DFT results

compound & space group & system & functional & remark & result \\
\hline
YSc2InN4 & Pmmm & - & PBEsol & - & volume 12 Å³ per atom \\
Sn4P5N3 & R3 & - & r2SCAN & - & lattice constant a 8.384 Å; lattice constant c 10.05 Å; density 5.470 g/cm³; mean distance to the nearest neighbour 2.002 Å \\
BaInSn4 & Immm & - & r2SCAN+SOC & doubtful: it includes the strain energy of another functional's geometry & formation energy -0.3 eV per atom \\
cubic Ge1 H4 & I-43m, cubic & at 1 GPa & HSE06+D3 & doubtful & hole mass (harmonic mean over directions) 0.954 m_e \\